DFT results

r²SCAN gives Hf2RuRh (space group Fm-3m) a frequency of the lowest Γ-point optical mode (negative values denote imaginary frequencies) of 146.2 cm^-1. PBEsol predicts that rhombohedral SrBi2ZrO6 (space group R3) (at 4 GPa) has a frequency of the lowest Γ-point optical mode (negative values denote imaginary frequencies) of 92.32 cm^-1, a relative permittivity ε_r (electronic contribution, averaged over directions) of 5.854, a zero-frequency electronic refractive index (directional average) of 2.419 and an optical birefringence (extraordinary minus ordinary) of -0.102.